Task: estimate the LAK on r²SCAN geometries result for an In atom (neighbours O at 2.03, 2.11, 2.15, 2.20 and 2.31 Å; H at 2.35 Å; nearest metal Zn at 2.85 Å; 2.35 Å from the defect) at interstitial H (charge 0; as H on metal; nearest metals Zn at 1.8 Å, Zn at 2.0 Å, In at 2.3 Å, In at 3.0 Å and Zn at 3.1 Å) in amorphous In-Zn-O with In:Zn = 1:3 (remark: a learned potential made the glass; the structure isn't a minimum in HSE06; the isotropic part lacks core polarization; this form is never the stable one in HSE06).
Answer: isotropic hyperfine parameter a for In-115 -84.0 MHz, ¹¹⁵In hyperfine coupling tensor principal component (smallest in magnitude) -77.0 MHz, intermediate-magnitude principal value of the ¹¹⁵In hyperfine tensor -85.0 MHz and principal ¹¹⁵In hyperfine coupling constant of greatest magnitude -89.0 MHz

Task: estimate the ωB97M-V/C-PCM//B3LYP-D4 result for the aqueous cleavage of the Si-O bond of SiF3-OSi(CH3)3 (a cluster model of a silylated oxide or low-k film) by HF with H3O⁺ (extra explicit H2O: 3, etchant: 1 mol/L, preassociated, mechanism: associative) (remark: this method missed its lab check; the change with temperature is unreliable).
Answer: log10 of the per-bond transition state theory rate in s⁻¹ at 80 °C with 1 M preformed etchant complex -0.8